Calculated properties

SmCoSi$_3$ [Fmm2], strontium atom occupying a samarium lattice site ($\mathrm{Sr_{Sm}}$), 1 out of 6 by PBEsol → density of states within about 0.4 eV of the Fermi level 1.368 states/eV per atom, spin polarisation near the Fermi level 15.38 %, net spin moment of the cell 5.441 μB, largest spin moment on one atom 5.420 μB
cubic perovskite BaMoO$_3$, tellurium atom occupying a molybdenum lattice site ($\mathrm{Te_{Mo}}$), 1 out of 8 by HSEsol → density of states within about 0.4 eV of the Fermi level 0.233 states/eV per atom
YZr2N3 [I4/mmm], O substituting for N (next to 1 Y and 5 Zr), 1 in 15 by HSE06 → density of states within about 0.4 eV of the Fermi level 0.204 states/eV per atom
Ti$_2$Pt$_2$SSe$_7$ [P3m1], antimony atom occupying a selenium lattice site ($\mathrm{Sb_{Se}}$) (site 6 of 7), 1 out of 21 by rev-vdW-DF2 → density of states within about 0.4 eV of the Fermi level 0.342 states/eV per atom
Cu10Sn3 [P63/m], Bi substituting for Sn, 1 in 6 by vdW-DF2 → density of states within about 0.4 eV of the Fermi level 0.249 states/eV per atom
LaTa$_2$N$_4$ [Cmcm], lutetium atom occupying a lanthanum lattice site ($\mathrm{Lu_{La}}$), 1 out of 6 by HSE06 → density of states within about 0.4 eV of the Fermi level 0.133 states/eV per atom
Sc$_2$Co$_3$Al [R$\bar{3}$m] by HSE06 (remark: doubtful: a missing or small moment may come from starting with too little spin, or none) → density of states within about 0.4 eV of the Fermi level 0.662 states/eV per atom
NaMoO$_2$ [P$\bar{1}$] by optPBE-vdW → density of states within about 0.4 eV of the Fermi level 0.015 states/eV per atom
B2 PdCu, bismuth atom occupying a palladium lattice site ($\mathrm{Bi_{Pd}}$), 1 out of 16 by PBEsol (remark: doubtful) → density of states within about 0.4 eV of the Fermi level 0.611 states/eV per atom
Nb$_{12}$MoAl$_3$ [Pmmm], neutral vacancy on the niobium sublattice ($\mathrm{V_{Nb}}$) (site 5 of 5), 32-atom simulation cell by PBEsol → density of states within about 0.4 eV of the Fermi level 0.977 states/eV per atom
La$_2$Ni$_4$AuSb$_3$ [P$\bar{4}$m2], neutral vacancy on the lanthanum sublattice ($\mathrm{V_{La}}$), 30-atom simulation cell by PBEsol → density of states within about 0.4 eV of the Fermi level 0.638 states/eV per atom
Hf$_3$Zr$_2$CN$_4$ [C2/m] by PBEsol → density of states within about 0.4 eV of the Fermi level 0.282 states/eV per atom
SnGe4Si [P1], In substituting for Sn (next to 2 Ge and 2 Si), 1 in 4 by r2SCAN → density of states within about 0.4 eV of the Fermi level 0.149 states/eV per atom
ScGe3 [Cmcm], neutral N interstitial, 32-atom cell by HISS → density of states within about 0.4 eV of the Fermi level 0.248 states/eV per atom
Ba$_2$PtInO$_6$ [Fm$\bar{3}$m], nitrogen atom occupying an oxygen lattice site ($\mathrm{N_{O}}$), 1 out of 24 by r2SCAN → density of states within about 0.4 eV of the Fermi level 0.546 states/eV per atom
Y2Ga2Se [R-3m], I substituting for Se, 1 in 7 by OFR2 → density of states within about 0.4 eV of the Fermi level 0.228 states/eV per atom
BaRh$_2$Ga$_5$ [C2/m] by HSE06 → density of states within about 0.4 eV of the Fermi level 0.378 states/eV per atom
SnPtGe [F$\bar{4}$3m], neutral vacancy on the germanium sublattice ($\mathrm{V_{Ge}}$), 24-atom simulation cell by rSCAN → density of states within about 0.4 eV of the Fermi level 0.332 states/eV per atom
Ir$_7$Zn [Fm$\bar{3}$m] by rev-vdW-DF2 (remark: doubtful) → density of states within about 0.4 eV of the Fermi level 0.818 states/eV per atom
La$_3$Ir$_7$Cu$_2$ [C2/m] by r²SCAN+SOC → density of states within about 0.4 eV of the Fermi level 0.677 states/eV per atom
Sc$_4$RhPd$_2$In [R$\bar{3}$m], neutral antisite palladium on the indium sublattice ($\mathrm{Pd_{In}}$), 32-atom simulation cell by r²SCAN+rVV10 → density of states within about 0.4 eV of the Fermi level 0.586 states/eV per atom
Ta$_4$WC$_2$N$_3$ [Cm] by optPBE-vdW → density of states within about 0.4 eV of the Fermi level 0.330 states/eV per atom
Y2Ni2Al [Immm] by BEEF-vdW → density of states within about 0.4 eV of the Fermi level 0.805 states/eV per atom
ordered Zr$_{0.2}$Ti$_{0.8}$Se$_2$ [P$\bar{3}$m1] by r2SCAN → density of states within about 0.4 eV of the Fermi level 0.289 states/eV per atom